Q: What does DFT-HSE06 give for CuAg3Bi2O8 in P-1 (remark: doubtful: it includes the strain energy of another functional's geometry)?
A: The energy of mixing from Cu2BiO4 and Ag2BiO4 in the I41/a structure is 18.42 meV/atom.